Q: What does rVV10 give for a two-dimensional crystal of BSe (2L, θ = 180°, Se atop Se)?
A: The binding energy of the two layers is 0.264 J/m².

Task: estimate the r²SCAN+D3(BJ) result for a sheet of GaTeSiAs (two layers, turned 180°, Te over Si).
Answer: binding energy of the two layers 0.271 J/m²

Task: estimate the PET-OMat-S+D3(BJ) (machine-learned potential) result for a two-dimensional crystal of SiS2 (bilayer, 180° twist, S above subsurface S).
Answer: binding energy of the two layers 0.315 J/m²

Q: What does rVV10 give for a two-dimensional crystal of LuOBr (bilayer, 0° twist, Br atop Br)?
A: The binding energy of the two layers is 0.212 J/m².

Task: estimate the r²SCAN+D3(BJ) result for a sheet of HfSSe (two layers, turned 180°, Se over S).
Answer: binding energy of the two layers 0.212 J/m²

Q: What does DFT (LDA) give for a two-dimensional crystal of Te2Se (bilayer, 0° twist, Te atop Se)?
A: The binding energy of the two layers is 0.144 J/m².

Q: What does DFT (LDA) give for a sheet of GaSe (two layers, turned 180°, Se over Se)?
A: The binding energy of the two layers is 0.065 J/m².

Q: What does r²SCAN+D3(BJ) give for a two-dimensional crystal of Ca2In2S5 (bilayer, 0° twist, S over deeper-lying S)?
A: The binding energy of the two layers is 0.264 J/m².